{"formula": "YAl2Si2", "sg": "P-3m1", "case": "(01-12) surface", "xc": "r²SCAN", "work function [eV]": 4.27}
{"formula": "Mn6AlGe(112)", "sg": "P4/mmm", "xc": "r²SCAN", "work function [eV]": 4.52}